Calculated properties

crystal, space group, theory, transverse acoustic velocity vT in polycrystalline form [km/s], elastic Debye temperature θD [K]
Ta2VMn2Co, Cmcm, SevenNet-0 (machine-learned potential), 1.716, 243.1
Cu2AuPdLu4, Pm, DFT-r2SCAN, 1.648, 200.7